{"compound": "low-density amorphous InGaZnO4 (mass density 4.75 g/cm³) containing an H_i defect", "system": "mean over 7 sites with 1 In around the site, Fermi level at the conduction band minimum, against ½H2", "method": "HSE06", "remark": "a learned potential made the glass; not checked against measurements", "formation energy in charge state -1 (hydride configurations only for charge -1) [eV]": 0.51}